Calculated properties

We ran r²SCAN on Pd at the fcc Cu Σ9 (114)[1-10] symmetric tilt GB (one solute atom per 1.08 nm²) (remark: this method missed its lab check) and found that its impurity segregation energy from substitutional solution in bulk copper, energetically most favourable site (negative if bound) is -0.33 eV.